First-principles data

monoclinic sodium pyrosulphate (space group C2/c, no. 15) | DFT (r2SCAN) | magnetic moment 0.00 μB/atom
orthorhombic Ni3Ir3B5 (nickel iridium boride) (space group Cmcm, no. 63) | DFT (r2SCAN) | magnetic moment 0.00 μB/atom
trigonal Ag14Ba14Sb13N (space group P3, no. 143) | HSEsol | magnetic moment 0.00 μB/atom
cubic AlTi6GeN2 (space group Fm-3m, no. 225) | DFT (r2SCAN) (remark: the magnetic order is undecided) | magnetic moment 0.00 μB/atom